DFT results

orthorhombic calcium niobium oxide (CaNb2O4) [Pbcm, no. 57]; the study of doping limits (r2SCAN, against HSE06's band edges); n-type dopability limit below the conduction-band minimum (CBM) 0.35 eV; p-type pinning level E_pin − E_VBM -1.20 eV
cubic Zn8TeSe7 [F-43m, no. 216]; the study of doping limits (r2SCAN, against HSE06's band edges); n-type dopability limit below the conduction-band minimum (CBM) -0.19 eV; p-type pinning level E_pin − E_VBM -0.32 eV
MgCdTe2 [P-4m2]; the study of doping limits (r2SCAN+rVV10, against HSE06's band edges); n-type dopability limit below the conduction-band minimum (CBM) 0.04 eV; p-type pinning level E_pin − E_VBM 0.12 eV
tetragonal magnesium mercury sulfide (MgHg4S5) [I-4m2, no. 119]; the study of doping limits (r2SCAN+rVV10, against HSE06's band edges); n-type dopability limit below the conduction-band minimum (CBM) -0.61 eV; p-type pinning level E_pin − E_VBM 0.14 eV; lower of the n-type and p-type doping limits -0.61 eV
Cu2MgSnTe4 [I-42m]; the study of doping limits (r2SCAN+rVV10, against HSE06's band edges); n-type dopability limit below the conduction-band minimum (CBM) 0.50 eV; p-type pinning level E_pin − E_VBM -0.02 eV; max(n-type doping limit below CBM, p-type doping limit above VBM) 0.50 eV
tetragonal silver mercury gallium telluride (Ag3Hg2Ga3Te8) [P-4, no. 81]; the study of doping limits (r2SCAN+rVV10, against HSE06's band edges); n-type dopability limit below the conduction-band minimum (CBM) 0.165 eV; p-type pinning level E_pin − E_VBM 0.11 eV
chalcopyrite silver gallium ditelluride; the study of doping limits (r2SCAN, against HSE06's band edges); n-type dopability limit below the conduction-band minimum (CBM) 0.32 eV; p-type pinning level E_pin − E_VBM -0.31 eV
rhombohedral Sn4GeTe4Se [R3m, no. 160]; the study of doping limits (r2SCAN, against HSE06's band edges); n-type dopability limit below the conduction-band minimum (CBM) 0.624 eV; p-type pinning level E_pin − E_VBM -0.56 eV
monoclinic silver cadmium gallium telluride (AgCdGaTe3) [Cm, no. 8]; the study of doping limits (r2SCAN+rVV10, against HSE06's band edges); n-type dopability limit below the conduction-band minimum (CBM) 0.16 eV; p-type pinning level E_pin − E_VBM -0.05 eV
chalcopyrite silver aluminum ditelluride; the study of doping limits (r2SCAN+rVV10, against HSE06's band edges); n-type dopability limit below the conduction-band minimum (CBM) 1.09 eV; p-type pinning level E_pin − E_VBM -0.20 eV
La2Pd2O5 [P42/m]; the study of doping limits (r2SCAN, against HSE06's band edges); n-type dopability limit below the conduction-band minimum (CBM) 0.615 eV; p-type pinning level E_pin − E_VBM 0.02 eV
monoclinic Cd3TeS2 [Cc, no. 9]; the study of doping limits (r2SCAN+rVV10, against HSE06's band edges); n-type dopability limit below the conduction-band minimum (CBM) -0.63 eV; p-type pinning level E_pin − E_VBM -0.05 eV; lower of the n-type and p-type doping limits -0.63 eV
orthorhombic sodium phosphide (NaP5) [Pnma, no. 62]; the study of doping limits (r2SCAN+rVV10, against HSE06's band edges); n-type dopability limit below the conduction-band minimum (CBM) 0.235 eV
cubic sodium praseodymium telluride (NaPrTe2) [Fd-3m, no. 227]; the study of doping limits (r2SCAN+rVV10, against HSE06's band edges); n-type dopability limit below the conduction-band minimum (CBM) -0.57 eV; p-type pinning level E_pin − E_VBM 0.29 eV
orthorhombic Cu2CdSnTe2Se2 [Fmm2, no. 42]; the study of doping limits (r2SCAN+rVV10, against HSE06's band edges); n-type dopability limit below the conduction-band minimum (CBM) 0.13 eV; p-type pinning level E_pin − E_VBM -0.10 eV
tetragonal Ca4Sb2Te [I-42d, no. 122]; the study of doping limits (r2SCAN+rVV10, against HSE06's band edges); n-type dopability limit below the conduction-band minimum (CBM) 0.93 eV; p-type pinning level E_pin − E_VBM -0.05 eV; lower of the n-type and p-type doping limits -0.05 eV
tetragonal Sr2Ca2As2O [I4/mmm, no. 139]; the study of doping limits (r2SCAN+rVV10, against HSE06's band edges); n-type dopability limit below the conduction-band minimum (CBM) -0.79 eV; p-type pinning level E_pin − E_VBM -0.55 eV; lower of the n-type and p-type doping limits -0.79 eV
tetragonal lanthanum oxytelluride (La2O2Te) [I4/mmm, no. 139]; the study of doping limits (r2SCAN, against HSE06's band edges); n-type dopability limit below the conduction-band minimum (CBM) -0.74 eV; p-type pinning level E_pin − E_VBM -0.29 eV; lower of the n-type and p-type doping limits -0.74 eV
tetragonal silver cadmium gallium oxide (AgCd2GaO4) [I-42m, no. 121]; the study of doping limits (r2SCAN, against HSE06's band edges); n-type dopability limit below the conduction-band minimum (CBM) -0.96 eV; p-type pinning level E_pin − E_VBM 1.51 eV
HgCd4Te5 [R3m]; the study of doping limits (r2SCAN+rVV10, against HSE06's band edges); n-type dopability limit below the conduction-band minimum (CBM) -0.15 eV; p-type pinning level E_pin − E_VBM -0.22 eV
CuInSiS4 [I-4]; the study of doping limits (r2SCAN+rVV10, against HSE06's band edges); n-type dopability limit below the conduction-band minimum (CBM) 0.81 eV; p-type pinning level E_pin − E_VBM 0.57 eV
CdIn2SeS3 [Imm2]; the study of doping limits (r2SCAN, against HSE06's band edges); n-type dopability limit below the conduction-band minimum (CBM) -0.472 eV; p-type pinning level E_pin − E_VBM 1.12 eV
monoclinic cadmium zinc oxide (CdZn2O3) [Cc, no. 9]; the study of doping limits (r2SCAN, against HSE06's band edges); n-type dopability limit below the conduction-band minimum (CBM) -1.98 eV; p-type pinning level E_pin − E_VBM 0.20 eV; lower of the n-type and p-type doping limits -1.98 eV
MgTe [Fm-3m]; the study of doping limits (r2SCAN, against HSE06's band edges); n-type dopability limit below the conduction-band minimum (CBM) -0.91 eV; p-type pinning level E_pin − E_VBM -0.08 eV; lower of the n-type and p-type doping limits -0.91 eV